First-principles data

Compound; Space group; Case; Theory; Theoretical band gap [eV]
ordered In0.8Al0.2P0.4Sb0.6; Cm, #8; (010) surface plane, thickness t = 4.4 Å; EV93; 1.64
zirconium indium nitride Zr2InN; Cmcm, #63; (001) surface plane, thickness t = 9.2 Å; HSE06; 0.00